First-principles data

Crystal; Space group; Case; Theory; Energy of sulfur adsorption with the regularized-restored SCAN (r²SCAN) functional [eV]
BaAg2BiSb; P4/nmm; (112)-oriented surface, slab: large; DFT-r2SCAN; -0.59